Cs4Tl3Ni2F11 [I4/mmm] was studied in r2SCAN+U, where its volume equals 19.8 Å³/atom. Within DFT-HSE06, Si2NHCl6 [Cm] is found to have a computed least direct gap of 6.92 eV. CdLi2Si [R-3m] was studied in DFT-r2SCAN, where its computed band gap equals 0.00 eV. PbAs2O6 [P-31m] was studied in DFT-r2SCAN, where its density equals 6.57 g/cm³, its energy above competing phases equals -67 meV/atom and its cohesive energy equals 4.24 eV/atom. In the lab, PbAs2O6 (P-31m) shows a density of 6.42 g/cm³ (288 K). VRb3O4 [Pmn21] was studied in DFT-HSE06, where its computed band gap equals 4.78 eV. MnFeO2(OH)2 [P21] was studied in DFT-r2SCAN, where its net magnetic moment equals 0.00 μB/atom. AuTi3N [Pm-3m] was studied in DFT-r2SCAN, where its largest atomic moment equals 0.25 μB, its magnetisation equals 0.20 T, its size of the spin polarisation at Fermi level equals 64 % and its lead of parallel spins over the best other order equals 8 meV per magnetic atom. U3Fe4Ge4 [Immm] was studied in DFT-r2SCAN, where its largest atomic moment equals 2.69 μB, its magnetisation equals 0.14 T and its size of the spin polarisation at Fermi level equals 57 %. Os2CaSi2 [I4/mmm] was studied in DFT-r2SCAN, where its density equals 9.33 g/cm³, its cohesive energy equals 6.12 eV/atom and its states at Fermi level equals 0.43 per eV per atom. Within DFT-r2SCAN, CrH5N2 [C2/c] is found to have a formation energy of -0.37 eV/atom. Within DFT-HSE06, TcVBr2Cl4 [C2] is found to have a band gap by HSE06 of 1.49 eV. Within vdW-DF-cx, MgB2F8 [P-3m1] is found to have a computed band gap of 8.14 eV.